Simulation summary

Calculations on a boron atom occupying a nitrogen lattice site (BN) in N1 Zn1 Zr2 (P6₃/mmc, #194) (dopant: B, 25%) with r²SCAN yield an average DOS within approximately ±0.4 eV of the Fermi level of 0.573 states/eV per atom.
Calculations on the neutral gold vacancy (VAu) (4-fold site) in Au3 Ga4 La2 Zn1 (P-4m2, #115) (periodic cell with 30 atoms) with HISS yield an average DOS within approximately ±0.4 eV of the Fermi level of 0.376 states/eV per atom.
Calculations on Mo3 Se8 Ta1 (Pmm2, #25) with rev-vdW-DF2 yield an average DOS within approximately ±0.4 eV of the Fermi level of 0.319 states/eV per atom.
Calculations on the neutral calcium vacancy (VCa) (site 1 of 2) in Ca3 La1 Mg4 (P4/mmm, #123) (periodic cell with 32 atoms) with mBEEF yield an average DOS within approximately ±0.4 eV of the Fermi level of 0.896 states/eV per atom.
With r2SCAN+rVV10, we obtain for a magnesium atom occupying a zinc lattice site (MgZn) (site 2 of 3) in Ag1 Al3 Y2 Zn4 (C222, #21) (1/12 substitution) (remark: doubtful) an average DOS within approximately ±0.4 eV of the Fermi level of 0.357 states/eV per atom.
With r²SCAN, we obtain for a sodium atom occupying a titanium lattice site (NaTi) in B11 TiAu (dopant: Na, 5%) an average DOS within approximately ±0.4 eV of the Fermi level of 0.642 states/eV per atom.
With r2SCAN+SOC, we obtain for Ag2 Pd1 Sn1 (P-6m2, #187) an average DOS within approximately ±0.4 eV of the Fermi level of 0.455 states/eV per atom.
Calculations on Fe1 Mo1 V2 (P4/mmm, #123) with HSE06 yield an average DOS within approximately ±0.4 eV of the Fermi level of 0.337 states/eV per atom.
With PBEsol, we obtain for neutral interstitial carbon (Cᵢ) in C7 Hf5 Ti2 (P-1, #2) (periodic cell with 42 atoms) an average DOS within approximately ±0.4 eV of the Fermi level of 0.167 states/eV per atom.
Calculations on Al1 Fe2 (I4₁/amd, #141) with r²SCAN yield an average DOS within approximately ±0.4 eV of the Fermi level of 0.541 states/eV per atom, a spin polarisation near the Fermi level of -40.36 % and a largest single-site spin moment (m_max) of 2.727 μB.
Calculations on a fluorine atom occupying an oxygen lattice site (FO) in cubic quadruple perovskite CaMn₇O₁₂ (dopant: F, 8.33%) with LDA (remark: not the ground state) yield an average DOS within approximately ±0.4 eV of the Fermi level of 0.491 states/eV per atom, a spin polarisation near the Fermi level of -28.64 %, a net μ_spin per cell of 26.89 μB and a largest single-site spin moment (m_max) of 3.772 μB.
Calculations on a bismuth atom occupying an antimony lattice site (BiSb) in La1 Ni1 Rh1 Sb1 Sn1 (Cmme, #67) (1/6 substitution) with HSE06 yield an average DOS within approximately ±0.4 eV of the Fermi level of 0.433 states/eV per atom.